Calculated properties

Calculations on fluorite-type SrCl2 in Fm-3m (-2% biaxial strain in the (001) plane) with DFT (PBEsol) yield a density of 3.289 g/cm³, a mean distance to the nearest neighbour of 2.963 Å, a shortest distance from Sr to its first shell of neighbours of 2.963 Å, a longest distance from Sr to its first shell of neighbours of 2.963 Å and a strain normal to the (001) plane of 1.201 %. In the lab, unstrained SrCl2 (fluorite, Fm-3m) shows a density of 3.052 g/cm³ (300 K, X-ray density). With DFT (PBEsol), we obtain for Sc4AlInN6 in No. 12 (uniaxial strain ε = -0.5% along [010]) a volume of 10.9 Å³/atom. With r2SCAN0, we obtain for LiMnPO4 in No. 112 (remark: doubtful: it includes the strain energy of another functional's geometry) an energy relative to the I-4 order of 6.039 meV/atom. Calculations on FeCo2NiB2 in No. 42 with TPSS yield a calculated band gap of 0.00 eV. With DFT (PBEsol), we obtain for GeSn3Si2N8 in C2 (-1.5% biaxial strain in the (001) plane) a hole mass (harmonic mean over directions) of 1.335 m_e, an energy relative to the unstrained cell of 5.848 meV/atom and a mean in-plane stress, positive in tension of -4.590 GPa. With r2SCAN meta-GGA, we obtain for LuGa2AlS6 in R3 a density of 4.539 g/cm³, a mean distance to the nearest neighbour of 2.378 Å, a lattice constant a of 6.285 Å, a lattice constant c of 17.13 Å and a mean distance from the S site to its 4 nearest neighbours of 2.533 Å. Calculations on ordered Sn0.25Si0.75 in No. 156 (at 3 GPa) with PET-OMat-S (machine-learned potential) yield a volume of 22.8 Å³/atom. Calculations on ordered GaP0.4As0.4Sb0.2 in No. 119 with PBE0 yield a calculated smallest direct gap of 2.004 eV.